Simulation summary

crystal; space group; system; functional; theoretical electronic band gap [eV]
Ti2V3C4; C2/m, no. 12; at p = 4 GPa; HISS; 0.00
TaNbCS2; C2/m, no. 12; -; r2SCAN+D3(BJ); 0.00
CaNiC; P4_2/mmc, no. 131; cell parameters taken from CaNiN; HSE; 0.00
V3W; Cmcm, no. 63; -; MS-B86bl; 0.00
half-Heusler YPdSb; -; -; GW (G0W0 from HSE06); 0.64
Li2BaSbP; I4mm, no. 107; cell parameters taken from Li2BaAsP; HSE; 0.48
SrAg2Zn; R-3m, no. 166; -; GGA-PBEsol; 0.00
ordered ZnS0.5Se0.5; Cm, no. 8; -; vdW-DF2; 0.96